DFT results

We ran DFT (r2SCAN) on cubic double perovskite Sr2MgTeO6 [Fm-3m] and found that its crystallographic density D_x is 5.65 g/cc, its decomposition energy (negative if stable) is -59 meV atom⁻¹ and its cohesive energy of the solid is 5.01 eV per atom.
We ran r2SCAN+rVV10 on Cu4Rb3Br12 [Im-3m, #229] and found that its crystallographic density D_x is 4.70 g/cc, its decomposition energy (negative if stable) is 64 meV atom⁻¹, its cohesive energy of the solid is 2.79 eV per atom and its DOS at E_F is 0.31 per eV per atom.
When Hf3GeO8 [I-42m, #121] is calculated with DFT (PBE), the crystallographic density D_x is 9.17 g/cc and the cohesive energy of the solid is 6.98 eV per atom.
When RhSCl [F-43m, #216] is calculated with r2SCAN+rVV10, the crystallographic density D_x is 4.60 g/cc, the decomposition energy (negative if stable) is 24 meV atom⁻¹ and the cohesive energy of the solid is 4.17 eV per atom.
We ran DFT (r2SCAN) on CrB-type IrTh and found that its crystallographic density D_x is 15.02 g/cc, its decomposition energy (negative if stable) is -181 meV atom⁻¹, its cohesive energy of the solid is 7.62 eV per atom and its DOS at E_F is 0.59 per eV per atom.
Experiment gives CaO2H2 (P-3m1) a cohesive energy of 2097.9 kJ/mol, or 4.3487 eV per atom (298 K, standard enthalpy of atomisation). Experiment gives CaO2H2 (portlandite, P-3m1) a density of 2.23 g/cm³ (given as specific gravity). We ran r2SCAN+rVV10 on CaO2H2 [C2/c, #15] and found that its crystallographic density D_x is 2.59 g/cc, its decomposition energy (negative if stable) is 13 meV atom⁻¹ and its cohesive energy of the solid is 4.56 eV per atom.
When ScRbCl2F2 [P4/mmm, #123] is calculated with DFT (r2SCAN), the crystallographic density D_x is 2.85 g/cc and the cohesive energy of the solid is 4.74 eV per atom.
In the lab, MnNaF3 (Pnma) shows a density of 3.492 g/cm³ (X-ray density). When orthorhombic perovskite MnNaF3 is calculated with DFT (r2SCAN), the crystallographic density D_x is 3.58 g/cc, the decomposition energy (negative if stable) is -10 meV atom⁻¹ and the cohesive energy of the solid is 4.32 eV per atom.
When AlCo4Fe2Li [P4/mmm, #123] is calculated with DFT (r2SCAN), the crystallographic density D_x is 7.12 g/cc, the decomposition energy (negative if stable) is 152 meV atom⁻¹, the cohesive energy of the solid is 4.28 eV per atom and the DOS at E_F is 0.76 per eV per atom.
When Cr4Mn3As2Te6 [R-3m, #166] is calculated with r2SCAN+rVV10, the crystallographic density D_x is 6.29 g/cc, the decomposition energy (negative if stable) is 100 meV atom⁻¹, the cohesive energy of the solid is 3.49 eV per atom and the DOS at E_F is 0.25 per eV per atom.
We ran DFT (r2SCAN) on InCe [Pm-3m, #221] and found that its crystallographic density D_x is 7.21 g/cc, its decomposition energy (negative if stable) is -29 meV atom⁻¹, its cohesive energy of the solid is 3.73 eV per atom and its DOS at E_F is 0.47 per eV per atom.
We ran DFT (r2SCAN) on CrSeCl [Pmmn, #59] and found that its crystallographic density D_x is 4.08 g/cc, its decomposition energy (negative if stable) is 22 meV atom⁻¹ and its cohesive energy of the solid is 3.58 eV per atom.
We ran DFT (r2SCAN) on SnCsF3 [Pnma, #62] and found that its crystallographic density D_x is 4.58 g/cc, its decomposition energy (negative if stable) is 10 meV atom⁻¹ and its cohesive energy of the solid is 4.02 eV per atom.
When Mg3TeS2 [Pnma, #62] is calculated with DFT (r2SCAN), the crystallographic density D_x is 2.72 g/cc, the decomposition energy (negative if stable) is 53 meV atom⁻¹ and the cohesive energy of the solid is 3.64 eV per atom.
We ran DFT (PBE) on PbF3 [R-3, #148] and found that its crystallographic density D_x is 4.87 g/cc, its decomposition energy (negative if stable) is -56 meV atom⁻¹ and its cohesive energy of the solid is 3.72 eV per atom.
Measurements on As (R-3m) find a density of 5.73 g/cm³ (grey, trigonal, 298 K) and a cohesive energy of 302.5 kJ/mol (atomisation enthalpy). We ran DFT (PBE) on gray As and found that its crystallographic density D_x is 5.47 g/cc, its decomposition energy (negative if stable) is 0 meV atom⁻¹, its cohesive energy of the solid is 2.97 eV per atom and its DOS at E_F is 0.11 per eV per atom.